[r²SCAN] Ir3ScB [P63/mmc, hexagonal]: magnetization M = 0.00 μB/atom
[r²SCAN+rVV10] CsSbH [C2/m, monoclinic]: magnetization M = 0.00 μB/atom
[r²SCAN] β-AuTi3: magnetization M = 0.00 μB/atom
[r²SCAN] TlTi2C [R-3m, rhombohedral]: magnetization M = 0.00 μB/atom
[r²SCAN] YMgGe [P-62m]: magnetization M = 0.31 μB/atom
[r²SCAN] BiHf4S3 [P-6m2]: magnetization M = 0.00 μB/atom
[r²SCAN] YNa7SeS [P3m1, trigonal]: magnetization M = 0.00 μB/atom
[r²SCAN] RuYO4 [P21/c, monoclinic]: magnetization M = 0.00 μB/atom
[HSE] Bi2SnMg4Ca [P63/mmc, hexagonal]: magnetization M = 0.00 μB/atom
[HSE] TiPb2O4 [P42/mbc, tetragonal]: magnetization M = 0.00 μB/atom
[r²SCAN+U] Pt3CuO6 [Cmmm, orthorhombic] (remark: the magnetic order is undecided): magnetization M = 0.09 μB/atom
[LDA] LaSn3 [R-3m]: magnetization M = 0.00 μB/atom
[HSE] AuCuAgY3Te6 [P3, trigonal]: magnetization M = 0.00 μB/atom
[HSE] InS9 [R-3, rhombohedral]: magnetization M = 0.00 μB/atom
[optB86b-vdW] Cu4CsS3 [P4/mmm, tetragonal]: magnetization M = 0.00 μB/atom
[HSE] Si2O7B2 [Cm, monoclinic]: magnetization M = 0.00 μB/atom
[r²SCAN] TiTa5W5B2 [Amm2]: magnetization M = 0.00 μB/atom
[r²SCAN] Hf2CdCaO6 [R3, rhombohedral]: magnetization M = 0.00 μB/atom
[r²SCAN] Al4Bi4SrBa7O24 [P-43m, cubic]: magnetization M = 0.00 μB/atom
[r²SCAN+rVV10] Ga2PbTe4 [I422, tetragonal]: magnetization M = 0.00 μB/atom
[r²SCAN] ZnB4P4 [R-3m]: magnetization M = 0.00 μB/atom
[optB88-vdW] TiInGePSe6 [R3, rhombohedral]: magnetization M = 0.00 μB/atom
[r²SCAN+rVV10] CuAg3Si2Te6 [P-1, triclinic]: magnetization M = 0.00 μB/atom
[r²SCAN+U] MoCrF6 [R-3, rhombohedral]: magnetization M = 0.00 μB/atom